Calculated properties

a-InGaZnO4 (cooling rate 270 K/ps), O atom (bonded to 1 Ga and 2 Zn; 3.54 Å from the defect) at interstitial H (charge -1; as a hydroxyl; nearest metals Zn at 2.4 Å, Zn at 2.4 Å, In at 2.5 Å, Ga at 2.6 Å and In at 2.6 Å) / DFT-r2SCAN (remark: such values missed their lab check; a learned potential made the glass; metals trap two of the electrons, and in HSE06 such forms are almost never as stable as charge +1; the sign means little, as η is near 1) / C_Q(¹⁷O) 4.52 MHz / EFG tensor asymmetry 0.93